Simulation summary

At the PBE level, a (100)-oriented film of GaAl2As3 (slab thickness ca. 8 Å, Miller indices {110} in the underlying cubic lattice, P substitution at the outermost As positions) shows an average nearest-neighbor distance ⟨d_NN⟩ of 2.395 Å, a vertical height h between the lowest and highest atoms of 6.264 Å and a distance from a substituted site to the nearest host atom in the film of 2.367 Å.

At the PBEsol level, the (110) surface of HfZr2N3 (I4/mmm) (4.5 Å film) shows an average nearest-neighbor distance ⟨d_NN⟩ of 2.196 Å, a film thickness (nucleus to nucleus) of 2.405 Å and a separation of the closest pair of atoms of 2.122 Å.

At the PBE level, the TaNb2C3(001) surface (Immm) (slab thickness = 9.5 Å) shows an average nearest-neighbor distance ⟨d_NN⟩ of 2.171 Å, a film thickness (nucleus to nucleus) of 7.927 Å and a separation of the closest pair of atoms of 2.098 Å.

At the r²SCAN level, the InAl2AsBi2(010) surface (Cm) (slab thickness = 8.9 Å) shows an average nearest-neighbor distance ⟨d_NN⟩ of 2.584 Å, a film thickness (nucleus to nucleus) of 7.490 Å and a separation of the closest pair of atoms of 2.418 Å.

According to PBE+D3(BJ), a freestanding sheet of Ga3SeS2 (C2/m) (3 monolayers) has an average nearest-neighbor distance ⟨d_NN⟩ of 2.381 Å, a vertical height h between the lowest and highest atoms of 20.57 Å and a mean interlayer distance of 7.808 Å.

At the PBEsol level, the (110) surface of Ta2O5 (Cmmm) (3.7 Å film) shows an average nearest-neighbor distance ⟨d_NN⟩ of 1.887 Å, a film thickness (nucleus to nucleus) of 2.333 Å and a separation of the closest pair of atoms of 1.819 Å.

At the PBE level, the (11-20) surface of akimotoite (MgSiO3) (R-3) (9.6 Å film) shows an average nearest-neighbor distance ⟨d_NN⟩ of 1.792 Å, a film thickness (nucleus to nucleus) of 9.197 Å and a separation of the closest pair of atoms of 1.628 Å.

At the PBE level, the LiAgF2(100) surface (Pmn2_1) (slab thickness = 6.3 Å) shows an average nearest-neighbor distance ⟨d_NN⟩ of 1.915 Å, a film thickness (nucleus to nucleus) of 5.113 Å and a separation of the closest pair of atoms of 1.793 Å.

According to PBE, the CdHg2ZnS4(010) surface (Cm) (slab thickness = 4.1 Å) has an average nearest-neighbor distance ⟨d_NN⟩ of 2.388 Å, a film thickness (nucleus to nucleus) of 2.779 Å and a separation of the closest pair of atoms of 2.270 Å.

According to LDA, the (110) surface of Cu (Fm-3m) (5.0 Å film) has an average nearest-neighbor distance ⟨d_NN⟩ of 2.420 Å, a film thickness (nucleus to nucleus) of 3.544 Å and a separation of the closest pair of atoms of 2.420 Å.

According to LDA, the (010) surface of AuSe (C2/m) (5.6 Å film) has an average nearest-neighbor distance ⟨d_NN⟩ of 2.454 Å, a film thickness (nucleus to nucleus) of 4.110 Å and a separation of the closest pair of atoms of 2.401 Å.

According to PBE, the (010) surface of orthorhombic MgGeN2 (Pna21) (13.3 Å film) has an average nearest-neighbor distance ⟨d_NN⟩ of 1.902 Å, a film thickness (nucleus to nucleus) of 11.96 Å and a separation of the closest pair of atoms of 1.758 Å.

At the PBE level, the CoNiSi4(101) surface (P4/mmm) (slab thickness = 9.3 Å) shows an average nearest-neighbor distance ⟨d_NN⟩ of 2.315 Å, a film thickness (nucleus to nucleus) of 7.709 Å and a separation of the closest pair of atoms of 2.289 Å.

At the PBE+D3(BJ) level, a freestanding sheet of Bi2In2As3Br3 (Cm) (2 monolayers) shows an average nearest-neighbor distance ⟨d_NN⟩ of 2.742 Å, a vertical height h between the lowest and highest atoms of 17.26 Å and a mean interlayer distance of 10.00 Å.

At the PBE level, the orthorhombic lanthanum tantalate(010) surface (slab thickness = 7.5 Å) shows an average nearest-neighbor distance ⟨d_NN⟩ of 2.031 Å, a film thickness (nucleus to nucleus) of 5.704 Å and a separation of the closest pair of atoms of 1.879 Å.

At the PBEsol level, the B1 cadmium sulfide(110) surface (slab thickness = 9.5 Å) shows an average nearest-neighbor distance ⟨d_NN⟩ of 2.622 Å, a film thickness (nucleus to nucleus) of 7.646 Å and a separation of the closest pair of atoms of 2.582 Å.